{"compound": "HfZrO4", "space_group": "Pc", "system": "pair made of nitrogen substituting for oxygen and carbon substituting for oxygen, polar orthorhombic phase, Hf and Zr in alternate (001) planes, charge 0, spin 1/2, on the O site with 2 Hf and 2 Zr at a mean 2.19 Å and the O site with 2 Hf and 2 Zr at a mean 2.19 Å, about C1 symmetry, nucleus: Hf with 6 O at 2.03 to 2.39 Å and 1 C at 2.60 Å, 2.6 Å from the atom with the most spin", "method": "DFT-HSE06", "remark": "the isotropic part lacks core polarization", "¹⁷⁷Hf principal hyperfine coupling constant (smallest in magnitude) [MHz]": 26.8, "hafnium-177 hyperfine interaction tensor eigenvalue with the middle absolute value [MHz]": 28.2, "principal component of A(¹⁷⁷Hf) with the largest absolute value [MHz]": 46.1}